Simulation summary

compound	space group	system	theory	remark	net spin magnetisation per cell [Bohr magnetons]	largest on-site spin moment [Bohr magnetons]
O2 Ti1	I4/mmm, tetragonal	Ti-site In, x_In = 12.5%	DFT-LDA	doubtful: the moment doesn't fit the electron count, so bands are partly filled on this k-mesh	0.896	0.120
Ag1 Na3 S2	Ibam, orthorhombic	neutral S-on-Ag antisite defect, calculated in a cell of 24 atoms	r2SCAN meta-GGA	-	0.999	0.284
ZrTiS4	P-3m1	neutral Zr vacancy, 24-atom cell	PBE+D3(BJ)	doubtful: the moment doesn't fit the electron count, so bands are partly filled on this k-mesh	2.139	0.197
Janus SnSSe	-	Se-site P, 16.7% P doping, +0.75% biaxial strain in the (0001) plane	DFT (PBEsol)	doubtful	0.002	0.000
Ba2 La1 Nb1 O6	C2/m, monoclinic	neutral vacancy on the La sublattice, calculated in a cell of 40 atoms	DFT (PBEsol)	-	3	0.510
CsI3	Pnma	Te substituting for I (4-fold site), 8.33% Te	DFT (PBE)	-	1	0.175
C1 Li1 N1 S1	P63mc, hexagonal	N-site O, x_O = 25%	DFT (PBEsol)	-	1	0.153
Al5 As4 P1	I-4, tetragonal	neutral vacancy on the Al sublattice (next to 4 As), calculated in a cell of 30 atoms	DFT (PBE)	doubtful: the moment doesn't fit the electron count, so bands are partly filled on this k-mesh	1.31	0.105
Cl4 Mg1 Zn1	P-4m2, tetragonal	Mg-site Li, substitution level 1/4	rev-vdW-DF2	-	0.998	0.114
N2 Nb1 Ta1	Imm2, orthorhombic	Ta-site Hf, substitution level 1/9	DFT (PBEsol)	doubtful	0.002	0.000
Ba1 Cl1 K3 Se2	P4/mmm, tetragonal	neutral K interstitial, calculated in a cell of 28 atoms	DFT (PBEsol)	doubtful	0.230	0.004
WMoO6	Cmm2	N substituting for O (site 3 of 4), 4.17% N	DFT (PBE)	-	1	0.222